K₁₆Na₂Ni₉O₁₈ (I4/mmm, no. 139) by r²SCAN+U → cell volume per atom 19.0 Å3/atom
K₃Y₂ScS₆ (C2/m, no. 12) by r2SCAN → cell volume per atom 24.9 Å3/atom
Zr₃Zn₄Al₅ (Pmmm, no. 47) by r2SCAN → cell volume per atom 16.6 Å3/atom
CeHf₇O₁₆ (C2, no. 5) by r2SCAN → cell volume per atom 12.5 Å3/atom